Calculated properties

an orthorhombic CaNbO3(120) slab (No. 62) was studied in r2SCAN meta-GGA, where its work function equals 2.51 eV.
an orthorhombic GeIrO4(100) slab (No. 65) was studied in r2SCAN meta-GGA, where its work function equals 6.11 eV.
Within r2SCAN meta-GGA, the (311) surface of Mn2Fe3 (C2/c) is found to have a work function of 4.08 eV.
an orthorhombic SrNbO3(101) slab (No. 62) was studied in r2SCAN meta-GGA, where its work function equals 2.76 eV.
Within r2SCAN meta-GGA, a TiAl3-type TaGa3(101) slab is found to have a work function of 4.35 eV.
The (21-31) surface of FeCo6 (R-3) was studied in r2SCAN meta-GGA, where its work function equals 5.07 eV.
Within r2SCAN meta-GGA, an orthorhombic Fe5Ga3Ge2(110) slab (No. 63) is found to have a work function of 4.60 eV.
Within r2SCAN meta-GGA, an orthorhombic MoCoSi(112) slab (No. 62) is found to have a work function of 4.72 eV.
an orthorhombic Fe2NiB(010) slab (No. 62) was studied in r2SCAN meta-GGA, where its work function equals 3.77 eV.
The (130) surface of Hf5Co (Cmcm) (no spin) was studied in r2SCAN meta-GGA, where its work function equals 3.81 eV.
a rhombohedral V8Co(10-10) slab (No. 148) was studied in r2SCAN meta-GGA, where its work function equals 4.60 eV.
Within DFT (PBEsol), the (101) surface of La3Ge (P42/n) is found to have a work function of 2.92 eV.
Within r2SCAN meta-GGA, a tetragonal LuNi4As2(211) slab (No. 136) (NSP calculation) is found to have a work function of 4.38 eV.
Within r2SCAN meta-GGA, a cubic Ti6PtSb(210) slab (No. 200) is found to have a work function of 3.84 eV.
Within r2SCAN+rVV10, a hexagonal CaAuAs(10-12) slab (No. 194) is found to have a work function of 3.71 eV.
a hexagonal ZrPdPb(10-12) slab (No. 194) was studied in r2SCAN meta-GGA, where its work function equals 3.91 eV.